{"compound": "AlGa₃O₄", "space_group": "P1", "method": "DFT (r2SCAN)", "volume [Å³ per atom]": 15.2}
{"compound": "InScAl2Sb4", "space_group": "I-4", "method": "DFT (r2SCAN)", "theoretical density [g/cm³]": 4.480, "mean distance to the closest neighbouring atom [Å]": 2.722, "a-axis length [Å]": 6.417, "unit cell dimension c [Å]": 12.62, "mean Sc-site bond distance (CN = 4) [Å]": 2.845}
{"compound": "KNa₄CuO₂Se", "space_group": "P4/mmm", "method": "WC", "remark": "doubtful", "reciprocal of the direction-averaged inverse hole effective mass [m_0]": 2.097}
{"compound": "BaBi", "space_group": "P6̄m2", "method": "DFT-PBEsol", "volume [Å³ per atom]": 44.1}
{"compound": "MnCo₄Ga₃", "space_group": "R3̄m", "method": "PBEsol+DMFT", "largest local d moment surviving at long times in the paramagnet [μB]": 3.418, "largest equal-time local magnetic moment of any d shell [μB]": 3.602}
{"compound": "Rb₃ScAl₂Sb₃H₃", "space_group": "R3", "method": "r2SCAN+D3(BJ)-ATM", "volume [Å³ per atom]": 27.8}
{"compound": "Ti₃W₂Al", "space_group": "P4/mmm", "method": "DFT-PBEsol", "bulk modulus [GPa]": 164}
{"compound": "ZrNi₂Cu₃", "space_group": "P6/mmm", "method": "SOGGA", "volume [Å³ per atom]": 12.8}
{"compound": "B₄Sb₃As", "space_group": "P4̄3m", "method": "DFT (r2SCAN)", "highest phonon frequency at q = 0 for the cell used in the calculation [1/cm]": 665.4, "mixing enthalpy with respect to F4̄3m BAs and F4̄3m BSb [meV/atom]": 48.69}
{"compound": "CuTl3P2Te2", "space_group": "P-4m2", "system": "on the lattice of CuIn3P2Te2", "method": "DFT-PBEsol", "lowest optical phonon frequency at Γ (imaginary shown as negative) [1/cm]": 27.37}
{"compound": "Zr3Cd", "space_group": "Pm-3m", "method": "HISS", "calculated energy gap [eV]": 0.00}
{"compound": "CsRbHgTe", "space_group": "F4̄3m", "method": "DFT (r2SCAN)", "strong-absorption edge at α = 10 × 10⁴ cm⁻¹ [eV]": 2.392, "reflectance at 589 nm [%]": 25.96, "refractive index at a wavelength of 589 nm": 3.078, "refractive index at a wavelength of 193 nm": 2.080, "imaginary refractive index (193 nm)": 1.354}